Computed values

Q: What does r2SCAN+rVV10 give for C6H8FeN10O2S2 (space group #15)?
A: The spectral width of the indefinite-permittivity range is 0.47 eV and the absorptive part ε2 of the interband dielectric function averaged from 800 to 2500 nm is 0.16.

Task: estimate the r2SCAN result for Tl2AcReO6 (space group #12).
Answer: mean Tl Bader volume 25.6 Å³, mean Ac Bader volume 21.2 Å³, mean Re Bader volume 8.6 Å³ and mean O Bader volume 13.8 Å³

Task: estimate the r2SCAN result for Sc4Pt3Al16 (space group P4/mmm).
Answer: plasma energy 3.15 eV, rms band velocity at the Fermi level 5.72 ×10⁵ m/s, ρλ 30.1 ×10⁻¹⁶ Ω m², lowest plasma frequency ωp 2.18 eV, max. plasma freq. 3.53 eV and ρ0λ along the best axis 24.3 ×10⁻¹⁶ Ω m²

Task: estimate the r2SCAN result for Sr2Ca3Pt2 (space group #12).
Answer: DOS at the Fermi level 0.37 per eV per atom

Task: estimate the r2SCAN+rVV10 result for YZrSb2 (space group R-3m).
Answer: V/N 26.8 Å³/atom

Task: estimate the r2SCAN result for Mg6ScS8 (space group Fm-3m).
Answer: average net Bader charge per Mg atom 1.71 e, average net Bader charge per Sc atom 1.85 e and average net Bader charge per S atom -1.51 e

Task: estimate the r2SCAN result for V3Mo3Al2 (space group #155).
Answer: NN V–Mo separation 2.43 Å and NN V–Al separation 2.71 Å

Task: estimate the r2SCAN result for Ta3V3Pt2 (space group #155).
Answer: DOS at the Fermi level 0.77 per eV per atom

Task: estimate the r2SCAN result for Ta3SiC (space group #63).
Answer: density of states at the Fermi level with spin-orbit coupling 0.42 per eV per atom and cohesive energy Ec including the spin-orbit interaction 7.65 eV/atom

Task: estimate the r2SCAN result for CoFeN2 (space group R3m).
Answer: highest spin moment in any atom-centred sphere 2.68 μB

Task: estimate the r2SCAN result for CaTi2N3 (space group #71) (remark: metallic, and in good metals electrons carry most of the heat).
Answer: Wiedemann–Franz estimate of κe at T = 300 K 15 W m⁻¹ K⁻¹, bulk modulus divided by modulus of rigidity 1.76, compressional wave velocity 8.74 km s⁻¹, transverse elastic wave velocity vt 4.97 km s⁻¹, average sound velocity 5.53 km s⁻¹, θD 722 K and minimum lattice thermal conductivity 2.0 W m⁻¹ K⁻¹

Q: What does r2SCAN give for BaPtGe (space group #198)?
A: The absorption cross section per unit volume of a small sphere in water from 400 to 700 nm is 17 μm²/μm³ and the absorption cross section per unit volume of a small sphere in water from 700 to 1350 nm is 6.2 μm²/μm³.

Q: What does r2SCAN give for Mg3Ag4Al2 (space group C2/m)?
A: The absorption cross section per unit volume of a small sphere in water from 400 to 700 nm is 9.6 μm²/μm³ and the absorption cross section per unit volume of a small sphere in water from 700 to 1350 nm is 3.3 μm²/μm³.

Task: estimate the r2SCAN+U shifted to the HSE06 gap result for Mn6O7F5 (space group #5).
Answer: n at 589 nm along the indicatrix axis 24° from the crystallographic c axis 2.14, RI at 589 nm (along b) 2.42 and principal refractive index at 589 nm (50° from a) 2.50

Q: What does r2SCAN+rVV10 give for Y4RhTe2S (space group P2/m)?
A: The absorptive part ε2 of the interband dielectric function averaged from 800 to 2500 nm is 14.

Task: estimate the r2SCAN result for AgInCr2O8·2H2O (space group #2).
Answer: electron band mass 3.50 mₑ

Q: What does r2SCAN+U give for PbCrAsO6 (space group #149)?
A: The magnetic moment is 0.00 μ_B/atom.

Q: What does r2SCAN give for Zr6SnO2F22 (space group #186)?
A: The heat of formation is -3.86 eV/atom.

Q: What does r2SCAN give for CuAgAu (space group #11)?
A: The ε2 at 0.5 eV excluding the intraband (Drude) term is 57, the ε2 at 0.75 eV excluding the intraband (Drude) term is 45, the ε2 at 1 eV excluding the intraband (Drude) term is 23, the ε2 at 1.25 eV excluding the intraband (Drude) term is 16, the ε2 at 1.5 eV excluding the intraband (Drude) term is 9.5 and the ε2 at 2 eV excluding the intraband (Drude) term is 6.6.

Task: estimate the r2SCAN+rVV10 result for C22H32N2O5 (space group P1).
Answer: elastic stiffness constant C11 32.4 GPa, elastic stiffness constant C12 3.4 GPa, elastic stiffness constant C13 5.6 GPa, elastic stiffness constant C22 20.4 GPa, elastic stiffness constant C23 7.4 GPa and elastic stiffness constant C33 15.2 GPa

Task: estimate the r2SCAN result for Sc6Si2BiSe3 (space group C2/m).
Answer: density of states at the Fermi level with spin-orbit coupling 0.25 per eV per atom

Task: estimate the r2SCAN result for V3Pd2 (space group #139).
Answer: ε2 at 0.5 eV excluding the intraband (Drude) term 108, ε2 at 0.75 eV excluding the intraband (Drude) term 70, ε2 at 1 eV excluding the intraband (Drude) term 45, ε2 at 1.25 eV excluding the intraband (Drude) term 41, ε2 at 1.5 eV excluding the intraband (Drude) term 40 and ε2 at 2 eV excluding the intraband (Drude) term 32

Q: What does r2SCAN give for PdAg2Au6 (space group C2/m)?
A: The ε2 at 0.5 eV excluding the intraband (Drude) term is 68, the ε2 at 0.75 eV excluding the intraband (Drude) term is 31, the ε2 at 1 eV excluding the intraband (Drude) term is 15, the ε2 at 1.25 eV excluding the intraband (Drude) term is 11, the ε2 at 1.5 eV excluding the intraband (Drude) term is 10 and the ε2 at 2 eV excluding the intraband (Drude) term is 11.

Task: estimate the HSE06 result for YHS (space group #187).
Answer: calculated smallest direct band-gap energy Eg,dir 3.06 eV and calculated electronic band gap Eg with SOC included 2.50 eV